{"formula": "SrNbIr intermetallic", "sg": "#129", "case": "(100)-oriented surface, film 9.1 angstroms in thickness", "xc": "MS-PBEl", "remark": "doubtful: it includes the strain energy of another functional's geometry", "γ_surf [J/m²]": 1.35}
{"formula": "MgMnBi2S4Cl2", "sg": "C2/m", "case": "(010) surface, 3.8 Å film", "xc": "r2SCAN", "remark": "not the ground state", "γ_surf [J/m²]": 0.29}
{"formula": "AuSn5Sb4", "sg": "I4/mmm", "case": "(100) surface, 4.2 Å film", "xc": "optB88-vdW", "remark": "doubtful: it includes the strain energy of another functional's geometry", "γ_surf [J/m²]": 0.32}
{"formula": "Pt₃GeBi₅(101̄0) surface", "sg": "#157", "case": "film 22.7 angstroms in thickness", "xc": "PBEsol", "γ_surf [J/m²]": 0.74}
{"formula": "Hf₂CSe(112̄0) surface", "sg": "#160", "case": "film 8.4 angstroms in thickness", "xc": "HSE06", "remark": "doubtful: it includes the strain energy of another functional's geometry", "γ_surf [J/m²]": 2.19}
{"formula": "RbLiGeF6", "sg": "P312", "case": "(11-20) surface, 5.2 Å film", "xc": "HISS+SOC", "remark": "doubtful: it includes the strain energy of another functional's geometry", "γ_surf [J/m²]": 0.27}
{"formula": "Zr₄ZnIn intermetallic", "sg": "#12", "case": "(010)-oriented surface, film 7.8 angstroms in thickness", "xc": "PBEsol", "γ_surf [J/m²]": 1.71}
{"formula": "W3RuIr2", "sg": "P4/mmm", "case": "(101) surface, 5.4 Å film", "xc": "vdW-DF-C09", "remark": "doubtful: it includes the strain energy of another functional's geometry", "γ_surf [J/m²]": 3.77}
{"formula": "YScAgCu intermetallic", "sg": "#99", "case": "(110)-oriented surface, film 9.5 angstroms in thickness", "xc": "HSE06", "remark": "doubtful: it includes the strain energy of another functional's geometry", "γ_surf [J/m²]": 1.13}
{"formula": "Hf4CuZn3", "sg": "P4/mmm", "case": "(110) surface, 9.1 Å film", "xc": "PBEsol", "γ_surf [J/m²]": 1.96}
{"formula": "NaLiTe (sodium lithium telluride)", "sg": "#129", "case": "(100)-oriented surface, film 13.4 angstroms in thickness", "xc": "sX-LDA", "remark": "doubtful: it includes the strain energy of another functional's geometry", "γ_surf [J/m²]": 0.44}
{"formula": "FeCo₄ intermetallic", "sg": "#164", "case": "(0001)-oriented surface, film 20.2 angstroms in thickness", "xc": "PBEsol", "γ_surf [J/m²]": 2.57}
{"formula": "La₂AuZnSi₂ (lanthanum gold zinc silicide)", "sg": "#187", "case": "(112̄0)-oriented surface, film 10.6 angstroms in thickness", "xc": "PET-OMAD-S (machine-learned potential)", "γ_surf [J/m²]": 1.12}
{"formula": "Cd₂Zn₃S₂Se₃(100) surface", "sg": "#44", "case": "film 4.0 angstroms in thickness", "xc": "LDA", "remark": "doubtful: it includes the strain energy of another functional's geometry", "γ_surf [J/m²]": 0.42}
{"formula": "Nb₂VMo intermetallic", "sg": "#216", "case": "(110)-oriented surface, film 6.7 angstroms in thickness", "xc": "PBEsol", "γ_surf [J/m²]": 2.62}
{"formula": "Ga3AlP3Sb", "sg": "R3m", "case": "(11-20) surface, 6.0 Å film", "xc": "PBEsol", "γ_surf [J/m²]": 0.76}
{"formula": "SrPd2Al", "sg": "Pmmn", "case": "(100) surface, 8.6 Å film", "xc": "vdW-DF", "remark": "doubtful: it includes the strain energy of another functional's geometry", "γ_surf [J/m²]": 0.99}
{"formula": "BaPt₂Al₂ intermetallic", "sg": "#139", "case": "(100)-oriented surface, film 8.5 angstroms in thickness", "xc": "WC", "remark": "doubtful: it includes the strain energy of another functional's geometry", "γ_surf [J/m²]": 1.21}
{"formula": "Ta₅Co intermetallic", "sg": "#65", "case": "(010)-oriented surface, film 19.9 angstroms in thickness", "xc": "PBEsol", "γ_surf [J/m²]": 2.73}
{"formula": "CaRuAsF(100) surface", "sg": "#129", "case": "film 8.1 angstroms in thickness", "xc": "vdW-DF3-opt1", "remark": "doubtful: it includes the strain energy of another functional's geometry", "γ_surf [J/m²]": 1.44}
{"formula": "Ca₃PdIn₃Sn₂ intermetallic", "sg": "#189", "case": "(101̄0)-oriented surface, film 13.1 angstroms in thickness", "xc": "r2SCAN", "γ_surf [J/m²]": 0.78}
{"formula": "SrTiIr", "sg": "P4/nmm", "case": "(100) surface, 8.6 Å film", "xc": "LDA", "remark": "doubtful: it includes the strain energy of another functional's geometry", "γ_surf [J/m²]": 1.48}
{"formula": "La₈CuSn₂ intermetallic", "sg": "#2", "case": "(010)-oriented surface, film 6.4 angstroms in thickness", "xc": "SG4", "remark": "doubtful: it includes the strain energy of another functional's geometry", "γ_surf [J/m²]": 0.94}
{"formula": "Li₂BaMg₂Si₂ (lithium barium magnesium silicide)", "sg": "#166", "case": "(101̄0)-oriented surface, film 3.9 angstroms in thickness", "xc": "r2SCAN", "remark": "doubtful: it includes the strain energy of another functional's geometry", "γ_surf [J/m²]": 0.85}